First-principles data

Within vdW-DF2, HgLi2Se4Si (I-42m) is found to have a formation energy of -0.72 eV/atom.

IrCo8 (I4/mmm) was studied in LDA, where its magnetic moment equals 1.31 Bohr magnetons per atom.